Computed values

ferrite (Fe) / r²SCAN / vibrational free energy F$_{vib}$ at T = 50 K 39 meV/atom / vibrational free energy F$_{vib}$ at T = 100 K 37 meV/atom / vibrational free energy F$_{vib}$ at T = 200 K 25 meV/atom / vibrational free energy F$_{vib}$ at T = 298 K 2 meV/atom / vibrational free energy F$_{vib}$ at T = 600 K -111 meV/atom / vibrational free energy F$_{vib}$ at T = 1000 K -319 meV/atom
Lu2GeO5 in P21/c / r²SCAN / vibrational free energy F$_{vib}$ at T = 50 K 66 meV/atom / vibrational free energy F$_{vib}$ at T = 100 K 64 meV/atom / vibrational free energy F$_{vib}$ at T = 200 K 54 meV/atom / vibrational free energy F$_{vib}$ at T = 298 K 36 meV/atom / vibrational free energy F$_{vib}$ at T = 600 K -55 meV/atom / vibrational free energy F$_{vib}$ at T = 1000 K -231 meV/atom
MgB in R-3m / r2SCAN+rVV10 / vibrational free energy F$_{vib}$ at T = 50 K 78 meV/atom / vibrational free energy F$_{vib}$ at T = 100 K 78 meV/atom / vibrational free energy F$_{vib}$ at T = 200 K 72 meV/atom / vibrational free energy F$_{vib}$ at T = 298 K 60 meV/atom / vibrational free energy F$_{vib}$ at T = 600 K -10 meV/atom / vibrational free energy F$_{vib}$ at T = 1000 K -158 meV/atom
Sn$_{3}$S$_{4}$ in C2/m, No. 12 / r2SCAN+rVV10 / vibrational free energy F$_{vib}$ at T = 50 K 29 meV/atom / vibrational free energy F$_{vib}$ at T = 100 K 24 meV/atom / vibrational free energy F$_{vib}$ at T = 200 K 1 meV/atom / vibrational free energy F$_{vib}$ at T = 298 K -32 meV/atom / vibrational free energy F$_{vib}$ at T = 600 K -176 meV/atom / vibrational free energy F$_{vib}$ at T = 1000 K -427 meV/atom
Na$_{4}$HgP$_{2}$ in R$\bar{3}$m, No. 166 / r2SCAN+rVV10 / vibrational free energy F$_{vib}$ at T = 50 K 28 meV/atom / vibrational free energy F$_{vib}$ at T = 100 K 24 meV/atom / vibrational free energy F$_{vib}$ at T = 200 K 2 meV/atom / vibrational free energy F$_{vib}$ at T = 298 K -31 meV/atom / vibrational free energy F$_{vib}$ at T = 600 K -174 meV/atom / vibrational free energy F$_{vib}$ at T = 1000 K -423 meV/atom
La$_{2}$Bi in I4/mmm, No. 139 / r2SCAN+rVV10 / vibrational free energy F$_{vib}$ at T = 50 K 14 meV/atom / vibrational free energy F$_{vib}$ at T = 100 K 5 meV/atom / vibrational free energy F$_{vib}$ at T = 200 K -29 meV/atom / vibrational free energy F$_{vib}$ at T = 298 K -74 meV/atom / vibrational free energy F$_{vib}$ at T = 600 K -259 meV/atom / vibrational free energy F$_{vib}$ at T = 1000 K -564 meV/atom
SrAgTeF in P4/nmm, No. 129 / r²SCAN / vibrational free energy F$_{vib}$ at T = 50 K 22 meV/atom / vibrational free energy F$_{vib}$ at T = 100 K 16 meV/atom / vibrational free energy F$_{vib}$ at T = 200 K -11 meV/atom / vibrational free energy F$_{vib}$ at T = 298 K -49 meV/atom / vibrational free energy F$_{vib}$ at T = 600 K -208 meV/atom / vibrational free energy F$_{vib}$ at T = 1000 K -480 meV/atom
TlRe3Se4Cl2 in P-1 / r2SCAN+rVV10 / vibrational free energy F$_{vib}$ at T = 50 K 31 meV/atom / vibrational free energy F$_{vib}$ at T = 100 K 26 meV/atom / vibrational free energy F$_{vib}$ at T = 200 K 5 meV/atom / vibrational free energy F$_{vib}$ at T = 298 K -27 meV/atom / vibrational free energy F$_{vib}$ at T = 600 K -166 meV/atom / vibrational free energy F$_{vib}$ at T = 1000 K -410 meV/atom
CaNbO$_{3}$ in Pnma, No. 62 / r²SCAN / vibrational free energy F$_{vib}$ at T = 50 K 60 meV/atom / vibrational free energy F$_{vib}$ at T = 100 K 59 meV/atom / vibrational free energy F$_{vib}$ at T = 200 K 50 meV/atom / vibrational free energy F$_{vib}$ at T = 298 K 33 meV/atom / vibrational free energy F$_{vib}$ at T = 600 K -56 meV/atom / vibrational free energy F$_{vib}$ at T = 1000 K -230 meV/atom
SrSc2S4 in Pnma / r²SCAN / vibrational free energy F$_{vib}$ at T = 50 K 39 meV/atom / vibrational free energy F$_{vib}$ at T = 100 K 36 meV/atom / vibrational free energy F$_{vib}$ at T = 200 K 22 meV/atom / vibrational free energy F$_{vib}$ at T = 298 K -2 meV/atom / vibrational free energy F$_{vib}$ at T = 600 K -119 meV/atom / vibrational free energy F$_{vib}$ at T = 1000 K -332 meV/atom
CdBeTe$_{2}$ in Pmc2$_{1}$, No. 26 / r2SCAN+rVV10 / vibrational free energy F$_{vib}$ at T = 50 K 33 meV/atom / vibrational free energy F$_{vib}$ at T = 100 K 27 meV/atom / vibrational free energy F$_{vib}$ at T = 200 K 4 meV/atom / vibrational free energy F$_{vib}$ at T = 298 K -30 meV/atom / vibrational free energy F$_{vib}$ at T = 600 K -174 meV/atom / vibrational free energy F$_{vib}$ at T = 1000 K -424 meV/atom
ZnMoTeO$_{6}$ in P2$_{1}$2$_{1}$2, No. 18 / r2SCAN+rVV10 / vibrational free energy F$_{vib}$ at T = 50 K 66 meV/atom / vibrational free energy F$_{vib}$ at T = 100 K 64 meV/atom / vibrational free energy F$_{vib}$ at T = 200 K 53 meV/atom / vibrational free energy F$_{vib}$ at T = 298 K 34 meV/atom / vibrational free energy F$_{vib}$ at T = 600 K -60 meV/atom / vibrational free energy F$_{vib}$ at T = 1000 K -239 meV/atom